DFT results

Within r2SCAN meta-GGA, K2SnF8 in C2/m, monoclinic is found to have an electron occupation of the 3p subshell per potassium atom of 6.0, a normalized first moment of the occupied K 3p projected density of states about the VBM of -9.03 eV, an electron occupation of the 5s subshell per tin atom of 0.5, a normalized first moment of the occupied Sn 5s projected density of states about the VBM of -4.73 eV, an electron occupation of the 5p subshell per tin atom of 0.7 and a normalized first moment of the occupied Sn 5p projected density of states about the VBM of -2.45 eV.